First-principles data

When a Si atom (bonded to 3 C and Cl) of intact adsorbed SiMe3Cl on (-111)-oriented monoclinic HfO2 after surface hydroxylation (2.3 × 10¹⁴ terminal and 2.3 × 10¹⁴ bridging OH groups/cm²) (surface concentration Γ = 0.76 nm⁻²) is calculated with HSE06 ΔSCF on r2SCAN+rVV10 geometries (remark: not checked against measurements; at best metastable, as a reacted form is lower), the core-level Si 2p3/2 binding-energy shift (relative to Si bonded to 3 C and Cl in gaseous SiMe3Cl) is -0.13 eV.